Computed values

tetragonal WTaTi2N2 in P4mm, tetragonal
functional: r2SCAN
V/N: 12.3 Å^3/atom

trigonal WHfC in P3m1, trigonal
functional: r2SCAN
remark: doubtful
ab-plane electron-phonon resistivity at 300 K: 90.30 micro-ohm cm
ρ_ph(300 K) along c: 89.31 micro-ohm cm
electron-phonon coupling strength λ: 0.203
electron mean free path λ (300 K): 6.816 nm